DFT results

With HSE06 ΔSCF on r²SCAN geometries, we obtain for the nearest metal to an H on metal at interstitial H (charge -1) in low-density amorphous structure of InGaZnO4 at 5.53 grams per cubic centimetre (remark: not checked against measurements; a learned potential made the glass; most sites include a lasting rearrangement of the glass; most sites probably have a lower form) a Ga 2p binding energy shift scatter (1σ, 7 sites where the selected atom is Ga) of 0.19 eV.